{"formula": "GaLa2Ni2", "sg": "C2/c, #15", "case": "(010) slab, thickness t = 8.2 Å", "xc": "DFT-PBEsol", "density of states within about 0.2 eV of the Fermi level [states/eV per atom]": 0.804}
{"formula": "Ba2Lu2O5", "sg": "P4/mmm, #123", "case": "Zr incorporated on the Lu sublattice, substitution level 1/8", "xc": "DFT-r2SCAN", "theoretical widest gap near the Fermi level [eV]": 1.634, "theoretical gap between filled and empty levels [eV]": 0.156}